Computed values

r2SCAN run on chalcopyrite SnZnAs2 [I-42d] finished: shear modulus = 36 GPa, Young's modulus = 90 GPa [experimental value: Young's modulus 97.7 GPa]